First-principles data

When a-In-Ga-Zn-O (In:Ga:Zn = 2:1:2) containing an H_i defect (realization no. 6 of the 161-atom cell) is calculated with HISS + transition-state theory with r²SCAN prefactors (remark: a learned potential made the glass; the activation energy is too high, to judge by measurements), the E$_{a}$(D) of the defect (q = +1, 100–400 °C) is 1.33 eV and the base-10 logarithm of the diffusivity prefactor D$_{0}$ in cm²/s in the +1 charge state, 100–400 °C is -1.8.

When H_int in a-InGaSnZnO, In:Ga:Sn:Zn = 2:1:1:2 (realization no. 4 of the 145-atom cell) is calculated with r²SCAN + transition-state theory (remark: a learned potential made the glass; the activation energy is too high, to judge by measurements on In-Ga-Zn oxides), the E$_{a}$(D) of the defect (q = +1, 100–400 °C) is 1.25 eV and the base-10 logarithm of the diffusivity prefactor D$_{0}$ in cm²/s in the +1 charge state, 100–400 °C is -1.2.

When a-In-Hf-Zn-O (In:Hf:Zn = 3:1:2) containing an H_i defect (realization no. 2 of the 145-atom cell) is calculated with DD-PBE0 + transition-state theory with r²SCAN prefactors (remark: a learned potential made the glass; the activation energy is too high, to judge by measurements on In-Ga-Zn oxides), the E$_{a}$(D) of the defect (q = +1, 100–400 °C) is 1.18 eV and the base-10 logarithm of the diffusivity prefactor D$_{0}$ in cm²/s in the +1 charge state, 100–400 °C is -0.6.

We ran r²SCAN + transition-state theory on interstitial H in non-crystalline In-Ge oxide of metal ratio In:Ge = 5:1 (realization no. 4 of the 155-atom cell) (remark: a learned potential made the glass; the activation energy is too high, to judge by measurements on In-Ga-Zn oxides) and found that its E$_{a}$(D) of the defect (q = +1, 100–400 °C) is 1.13 eV and its base-10 logarithm of the diffusivity prefactor D$_{0}$ in cm²/s in the +1 charge state, 100–400 °C is -2.3.

When interstitial H in non-crystalline Sn-Zn oxide of metal ratio Sn:Zn = 1:1 (realization no. 2 of the 155-atom cell) is calculated with HISS + transition-state theory with r²SCAN prefactors (remark: a learned potential made the glass; the activation energy is too high, to judge by measurements on In-Ga-Zn oxides), the E$_{a}$(D) of the defect (q = +1, 100–400 °C) is 1.17 eV and the base-10 logarithm of the diffusivity prefactor D$_{0}$ in cm²/s in the +1 charge state, 100–400 °C is -1.9.

When interstitial H in amorphous In-Si oxide (In:Si = 5:1) (mean over samples) is calculated with HISS + transition-state theory with r²SCAN prefactors (remark: a learned potential made the glass; the activation energy is too high, to judge by measurements on In-Ga-Zn oxides), the E$_{a}$(D) of the defect (q = +1, 100–400 °C) is 1.41 eV.